{"compound": "GeTa4S8", "space_group": "P63/mmc", "method": "r2SCAN+rVV10", "bulk elastic modulus [GPa]": 68}
{"compound": "Zn3Re4Si5O6N10", "space_group": "Pm, #6", "method": "DFT (PBEsol)", "bulk elastic modulus [GPa]": 266}
{"compound": "Ba3AgCdS3F3", "space_group": "Pmmn", "method": "r2SCAN meta-GGA", "bulk elastic modulus [GPa]": 55}
{"compound": "LiIn5Se8", "space_group": "P4332", "method": "r2SCAN+rVV10", "bulk elastic modulus [GPa]": 58}
{"compound": "hexagonal tungsten silicide", "space_group": "P6222, #180", "method": "r2SCAN+rVV10", "bulk elastic modulus [GPa]": 241, "expt.": "WSi2 (I4/mmm): bulk modulus 222 GPa"}
{"compound": "Mn3Al2B", "space_group": "P4132", "method": "r2SCAN meta-GGA", "bulk elastic modulus [GPa]": 86}
{"compound": "Na3CdOF3", "space_group": "P4/mmm, #123", "method": "r2SCAN meta-GGA", "bulk elastic modulus [GPa]": 76}
{"compound": "Sr3Al2Si3O12", "space_group": "Ia-3d, #230", "method": "r2SCAN meta-GGA", "bulk elastic modulus [GPa]": 163}
{"compound": "Zn6O5F2", "space_group": "I-4m2, #119", "method": "r2SCAN meta-GGA", "bulk elastic modulus [GPa]": 80}
{"compound": "CoNb4Te4", "space_group": "I4/m, #87", "method": "DFT-LDA", "bulk elastic modulus [GPa]": 75}
{"compound": "HfGeSe", "space_group": "P4/nmm, #129", "method": "r2SCAN+rVV10", "bulk elastic modulus [GPa]": 122}
{"compound": "CuCoVO4", "space_group": "Cmcm", "method": "r2SCAN+U", "bulk elastic modulus [GPa]": 139}
{"compound": "Cs3Li2CuTe3", "space_group": "Cmme, #67", "method": "r2SCAN+rVV10", "bulk elastic modulus [GPa]": 20}
{"compound": "AgScHfO4", "space_group": "Pmc21, #26", "method": "r2SCAN meta-GGA", "bulk elastic modulus [GPa]": 151}
{"compound": "YRh3Sn2", "space_group": "P6/mmm, #191", "method": "r2SCAN meta-GGA", "bulk elastic modulus [GPa]": 147}
{"compound": "Fe2Sb", "space_group": "P4/nmm, #129", "method": "r2SCAN meta-GGA", "bulk elastic modulus [GPa]": 93}